Simulation summary

wurtzite AlN with Mg on 12.5% of the cation sites and Si on 12.5% of the cation sites (stress-free, one quasi-random Al36Mg6Si6N48 cell) was studied in hybrid DFT (HSE06) (remark: the same calculation in r2SCAN+rVV10 missed its lab check), where its thickness-extensional coupling factor squared, k_t² equals 7.1 %.
the reaction CH2NH2* → CH2* + NH2* on Hf/N-terminated HfN(100) was studied in harmonic transition-state theory on rev-vdW-DF2 (remark: this method missed its lab check on barriers; the program warned about an electronic state), where its log10 of the forward rate coefficient in s⁻¹ at 200 °C equals 3.6, its log10 of the forward rate coefficient in s⁻¹ at 300 °C equals 5.5, its log10 of the forward rate coefficient in s⁻¹ at 400 °C equals 6.8 and its log10 of the reverse rate coefficient in s⁻¹ per surface site at 300 °C, for unit coverages of the reacting species equals 2.9.
Within r²SCAN+rVV10, Na single atom on pristine GaS monolayer, free-standing (at the transition state for passing through) is found to have a distance from the sheet's mid-plane of 1.36 Å, an electrons lost by Na according to Bader charge analysis of 0.82 e, a Hirshfeld magnetic moment of Na of 0.03 μB, a spin moment of the whole cell (N↑ − N↓) of 1 μB, a d_min(Na–S) of 2.42 Å and a d_min(Na–Ga) of 2.50 Å.
A Sn-on-Hf substitution complexed with an O vacancy in m-HfO₂ (charge -1, spin 1/2, on the O site with 3 Hf at a mean 2.08 Å, about C1 symmetry, nucleus: O with 3 Hf at 2.07 to 2.15 Å, 2.89 Å from the atom with the most spin) was studied in hybrid DFT (HSE06), where its isotropic ¹⁷O hyperfine constant A_iso equals -22.9 MHz, its uniaxial hyperfine constant b of the oxygen-17 nucleus (A∥ = a + 2b) equals -2.61 MHz, its ¹⁷O CQ equals 0.85 MHz, its ηQ equals 0.37, its Voronoi spin population of the atom equals 0.035 electrons and its integrated s spin density inside the atomic PAW sphere equals 0.003 electrons.